DFT results

carbon dioxide-III in No. 64, ε_[100] = +2.4%, uniaxial by LDA -> computed minimum direct energy gap 6.694 eV
LuBrClI in No. 2, with the lattice vectors of LaBrClI by DD-PBE0 -> computed minimum direct energy gap 4.226 eV
C5FeS5 in No. 15, under 4 GPa by r2SCAN -> computed minimum direct energy gap 1.737 eV
S in Pnnm, -1.5% biaxial strain in the (001) plane by evGW0@r2SCAN -> computed minimum direct energy gap 3.896 eV
Cd2Zn2Se3Te in C2 by PBEsol -> computed minimum direct energy gap 0.711 eV
La2Te2S in No. 166, (0001) plane strained biaxially by -3% by PBE0-1/3 -> computed minimum direct energy gap 2.701 eV
Cu2CdGeTe4 in No. 121, (001) plane strained biaxially by +2.4% by HSE06 -> computed minimum direct energy gap 0.592 eV, strain energy 6.143 meV per atom, ⟨σ∥⟩ (tension positive) 1.391 GPa
cubic lead scandium tantalate in No. 225 by DD-RSH-CAM -> computed minimum direct energy gap 4.648 eV